Simulation summary

With PBEsol, we obtain for the (11-20) surface plane of ordered Cd0.5Zn0.5Se (P3m1) (thickness t = 6.3 Å) an electron affinity of 4.06 eV.

With PBE, we obtain for Na2CuTiS4 (P-6m2) a density of states within about 0.4 eV of the Fermi level of 0.571 states/eV per atom.

Calculations on a neutral Ru vacancy in L12 NbRu3 (Pm-3m) (32-atom cell, Nb-rich) with MACE-MPA-0 (machine-learned potential) yield a formation energy of 2.14 eV.

Calculations on neutral N(i) in HfZr2N3 (P-3m1) (calculated in a cell of 24 atoms) with PBE yield a largest shift of a host atom of 0.323 Å.

With PBE+D3(BJ), we obtain for neutral Sb(Te) (6-fold site) in rhombohedral diantimony tritelluride ((0001) biaxial strain ε = +2%, 35-atom cell, Te-rich limit) a formation energy of 1.10 eV.

Calculations on a (110) slab of TlI (thallium monoiodide) (roughly 15 angstroms thick) with HSE06@PBE yield an ionization potential of 5.74 eV.

With PBEsol, we obtain for the (010) surface plane of TaAl (Cmmm) (thickness t = 19.0 Å) a work function of 4.19 eV.

Calculations on Si substituting for Al (next to 6 Al, 2 Ni and 3 Pt) in PtNiAl3 (Cm) (under -0.5% of biaxial strain in the (11-20) plane, 1 in 18) with PET-OMat-S (machine-learned potential) yield a substitution energy of 0.52 eV.

With PET-OMat-S (machine-learned potential), we obtain for the (11-20) surface plane of TaWN2 (P-6m2) (thickness t = 5.8 Å) a surface energy of 1.96 J/m².

Calculations on a freestanding sheet of CaSiTe3 (R3m) (thickness 1 layer) with PET-OMat-S (machine-learned potential) (remark: doubtful: it includes the strain energy of another functional's geometry) yield a formation energy of -0.41 eV per atom.

Calculations on Ga5P2Sb3 (Imm2) with PET-MAD-S 1.6 (machine-learned potential) yield a shear modulus (Hill average) of 36.90 GPa, a Young's modulus (Hill average) of 91.39 GPa, a highest zone-centre vibration of the computed cell of 354.1 cm⁻¹, a Poisson's ratio (Hill average) of 0.238, a Vickers hardness (empirical estimate) of 5.572 GPa and a longitudinal speed of sound in a polycrystal of 4.572 km/s.

With PBE, we obtain for neutral Vac(Sc) (site 1 of 2) in GeSc4Te7 (P-3m1) (calculated in a cell of 36 atoms) a mean outward shift of the defect site's first shell of neighbours of -0.064 Å and a largest shift of a host atom of 0.150 Å.

Calculations on Ba2AgSi3 (Fddd) with PBE yield a calculated gap between filled and empty levels of 0.052 eV.

Calculations on β-InGaO3 with r²SCAN (remark: doubtful: it includes the strain energy of another functional's geometry) yield a formation energy of -1.98 eV per atom.

With PBEsol, we obtain for the (110) surface of FeCu (P4/mmm) (8.7 Å film) a mean distance to the nearest neighbour of 2.438 Å, a distance between the film's outermost nuclei of 6.931 Å and a shortest distance between two atoms of 2.403 Å.

Calculations on In2Au3Sb5 (R3m) with WC (remark: doubtful: it includes the strain energy of another functional's geometry) yield a formation energy of 0.26 eV per atom.

With r²SCAN, we obtain for the (100) surface plane of NaMnP (P4/nmm) (thickness t = 5.6 Å) a net magnetic moment of 0.92 μB per atom.

With optB88-vdW, we obtain for ordered Na0.5Li0.5TaO3 (R3) a calculated band gap of 3.27 eV.

With LDA, we obtain for neutral Vac(Si) (site 3 of 7) in ordered TaWGe0.5Si3.5 (Imm2) (24-site supercell, all Δμ = 0 relative to the elemental phases) (remark: doubtful: it includes the strain energy of another functional's geometry) a formation energy of 3.14 eV.

Calculations on P(Se) (site 1 of 4) in ordered In0.75Ga0.25Se (P3m1) (sublattice concentration 1/16) with PBEsol+D3 (remark: doubtful: it includes the strain energy of another functional's geometry) yield a substitution energy of 1.58 eV.

Calculations on the (11-20) surface of CuAl (R-3m) (5.5 Å film) with PBEsol (remark: doubtful) yield a density of states within about 0.2 eV of the Fermi level of 0.454 states/eV per atom.

Calculations on the (11-20) surface of Si2GeSn (R3m) (8.2 Å film, hydrogen-capped) with HSE06 yield a calculated smallest direct gap of 1.825 eV.

With PBEsol, we obtain for the (11-20) surface of WSiC2 (P3m1) (6.2 Å film) a density of states within about 0.2 eV of the Fermi level of 0.285 states/eV per atom.

Calculations on the (11-20) surface of α-LiGaO2 (R-3m) (5.8 Å film) with WC yield an ionization potential of 6.02 eV.

Calculations on a neutral Lu vacancy in zircon-type LuVO4 (I41/amd) (36-atom cell) with r2SCAN+D3(BJ) yield a net spin moment of the cell of 3 μB and a largest spin moment on one atom of 0.363 μB.

With r²SCAN, we obtain for Bi(Co) in CoNi2S4 (Fddd) (sublattice concentration 1/4) a density of states within about 0.4 eV of the Fermi level of 0.570 states/eV per atom.

Calculations on the (100) surface plane of PtPdSi2 (Pmn21) (thickness t = 5.3 Å) with vdW-DF-cx yield a work function of 4.66 eV.

With r²SCAN, we obtain for the (11-20) surface plane of WC-type tantalum(III) nitride (thickness t = 8.8 Å) (remark: doubtful: it includes the strain energy of another functional's geometry) a surface energy of 3.47 J/m².

Calculations on Bi3SbSe2Te4 (Cm) with PBEsol (remark: doubtful: the gap is so narrow that the bands may be inverted) yield a mean electron effective mass of 0.09 electron masses.

Calculations on neutral Vac(Nb) (3-fold site) in Nb3AlC2 (P63/mmc) (48-site supercell, all Δμ = 0 relative to the elemental phases) with PW91 (remark: doubtful: it includes the strain energy of another functional's geometry) yield a formation energy of 3.65 eV.

Calculations on CaMgGe (F-43m) with PBE yield a bulk modulus of 41 GPa.

With r²SCAN, we obtain for S(As) (site 6 of 6) in ordered In0.5Ga0.5As (Cm) (16.7% S doping) a lattice constant a of 21.33 Å, a lattice constant b of 4.283 Å, a lattice constant c of 7.159 Å, a mean distance from the doped site to its 4 nearest neighbours of 2.537 Å and a change in volume per atom of 0.490 %.